Computed values

Compound & Symmetry & System & Theory & Average volume per atom [Å³/atom] \\
\hline
TaSi₄C₂Ge₃ & R3m & - & rev-vdW-DF2 & 16 \\
HfSn₃O₈ & Cmmm & -1.5% biaxial strain in the (001) plane & SevenNet-0 (machine-learned potential) & 12 \\